Crystal, Symmetry, System, Method, Ionisation energy [eV]
K4P2S6·4H2O (010), P21/c, "terminated by K over KS, from the bulk band edges", hybrid DFT (HSE06), 5.16